Calculated properties

Task: estimate the PBEsol result for Pt-site vanadium in L12 PtCu3 (1 in 8).
Answer: density of states within about 0.4 eV of the Fermi energy 0.514 states/eV per atom, spin polarisation of the electronic states near the Fermi level 12.80 % and largest single-site spin moment (m_max) 1.707 μ_B

Task: estimate the HSE06 result for Pd2AgAuZn in No. 63.
Answer: density of states within about 0.4 eV of the Fermi energy 0.208 states/eV per atom, Hill-averaged shear modulus G_H 44.92 GPa, Hill-averaged Young's modulus 121.2 GPa, max. Γ phonon freq. (computed cell) 215.8 cm⁻¹, isotropic Poisson ratio (VRH) 0.348 and longitudinal acoustic velocity (polycrystalline average) 3.955 km/s

Q: What does r2SCAN give for the point defect Ti(Nb) in a sheet of NbAsSe5 (1 in 4)?
A: The density of states within about 0.4 eV of the Fermi energy is 0.324 states/eV per atom.

Q: What does N12 give for Mn3Fe6Co2Ni4 in No. 2 (remark: doubtful)?
A: The density of states within about 0.4 eV of the Fermi energy is 1.398 states/eV per atom, the spin polarisation of the electronic states near the Fermi level is -17.36 % and the largest single-site spin moment (m_max) is 1.449 μ_B.

Q: What does r2SCAN give for the point defect Gd(Ti) (12-fold site) in Ti5Se4 in No. 87 (1 in 15)?
A: The density of states within about 0.4 eV of the Fermi energy is 0.702 states/eV per atom, the spin polarisation of the electronic states near the Fermi level is -8.46 %, the net spin magnetisation per cell is 9.902 μ_B and the largest single-site spin moment (m_max) is 7.000 μ_B.

Q: What does HSE06 give for Ni6BSn2 in Fm-3m?
A: The density of states within about 0.4 eV of the Fermi energy is 0.402 states/eV per atom.

Task: estimate the r2SCAN result for ordered Hf0.5Zr1.5NiGeSi in No. 8.
Answer: density of states within about 0.4 eV of the Fermi energy 0.496 states/eV per atom and formation energy referenced to the C2/m phases of Hf2NiGeSi and Zr2NiGeSi 5.505 meV atom⁻¹

Task: estimate the HSEsol result for the neutral point defect V(Zr) (site 1 of 4) in Zr8Ga4CN3 in No. 164 (48-atom cell).
Answer: density of states within about 0.4 eV of the Fermi energy 0.291 states/eV per atom

Task: estimate the PBEsol result for Mn2CoGe in F-43m (remark: doubtful).
Answer: density of states within about 0.4 eV of the Fermi energy 0.786 states/eV per atom and spin polarisation of the electronic states near the Fermi level 64.07 %

Task: estimate the HSEsol result for Al substituting for Pt in TaPt in Pmma (1 in 16).
Answer: density of states within about 0.4 eV of the Fermi energy 0.568 states/eV per atom

Task: estimate the HISS result for Rb2AcOsO6 in No. 225.
Answer: density of states within about 0.4 eV of the Fermi energy 0.455 states/eV per atom

Q: What does AM05 give for the point defect Cl(Se) in CaYSe2 in No. 166 (1 in 14)?
A: The density of states within about 0.4 eV of the Fermi energy is 0.386 states/eV per atom.

Task: estimate the HSE06 result for Pd8PtTe6 in No. 6 (middle pair).
Answer: density of states within about 0.4 eV of the Fermi energy 0.423 states/eV per atom

Q: What does PBEsol give for Mg2Pd4In3 in No. 164?
A: The density of states within about 0.4 eV of the Fermi energy is 0.374 states/eV per atom.

Task: estimate the LDA result for a neutral Au vacancy (site 2 of 3) in Pd2Au5Ag in Pbam (32-atom cell).
Answer: density of states within about 0.4 eV of the Fermi energy 0.413 states/eV per atom

Q: What does PBEsol give for the point defect Au(Cu) (site 1 of 4) in ζ-Cu10Sn3 in No. 176 (1 in 20)?
A: The density of states within about 0.4 eV of the Fermi energy is 0.232 states/eV per atom.